Li2BaSe2 (I4/mmm) | DFT-HSE06 | computed direct band gap 2.59 eV | computed band gap in the presence of spin-orbit coupling 2.53 eV
La6Ga2NF (Fm-3m) | r2SCAN+rVV10 | wavelength of the reflectance dip 540 nm | R_min at the reflectivity dip 58 %
Ho4N2S3 (C2/m) | r2SCAN shifted to the HSE06 gap | n∞ 2.40 | ε∞ 5.78 | refractive index at 589 nm 2.54 | Δn (long-wavelength limit) 0.050 | birefringence at a wavelength of 589 nm 0.065 | lowest photon energy with direct absorption coefficient α_dir ≥ 1 μm⁻¹ 3.25 eV
C26H36Cd2N2Se6 (P-1) | r2SCAN+rVV10 | hull distance 161 meV per atom | E_coh 4.41 eV/atom | density ρ 2.18 g/cm³
alpha-Li2Te2O5 | r2SCAN + spin-orbit coupling | valence-band spin splitting Δv 0.00 meV | k-linear spin-splitting coefficient of the valence band 0.00 eV Å | conduction-band spin splitting 0.00 meV | spin-splitting parameter α of the conduction band 0.00 eV Å
Zr2Ni2Cu2InAl (P-4m2) | DFT-r2SCAN | Re(ε) at 633 nm 2.5 | Im(ε) at 633 nm 14
BaPd6Au6 (Immm) | DFT-r2SCAN | volume 18.2 A^3/atom
Ba8PtN2 (C2/c) | r2SCAN+rVV10 | magnetic polarization J 0.014 T | spin polarisation P(EF) -20 %
CaCdSiO4 (Pnma) | DFT-HSE06 | computed direct band gap 4.22 eV | computed band gap in the presence of spin-orbit coupling 4.22 eV
BaGaAs (P3m1) | r2SCAN+rVV10 | CBM effective mass 0.34 mₑ
NbWSeS3 (Pm) | r2SCAN+rVV10 | electronic density of states at the Fermi level N(EF) 0.38 per eV per atom
FeAsS (Pmn21) | DFT-r2SCAN | average partial charge on iron by Bader partitioning 0.61 e | average partial charge on arsenic by Bader partitioning 0.03 e | average partial charge on sulfur by Bader partitioning -0.64 e
La3Sn7 (Cmmm) | DFT-r2SCAN | intensity reflection coefficient at 450 nm 59 % | intensity reflection coefficient at 550 nm 57 % | intensity reflection coefficient at 633 nm 62 % | intensity reflection coefficient at 650 nm 62 %
CrRh3Ir12 (P4/mmm) | DFT-r2SCAN | electronic density of states at the Fermi level N(EF) 0.87 per eV per atom
La2Pd4InSb3 (P-4m2) | DFT-r2SCAN | Sb 5p projected DOS at the Fermi level (states/eV per Sb atom) 0.34
MgFe2Pd8 (C2/m) | DFT-r2SCAN | magnetic moment 0.77 μB per atom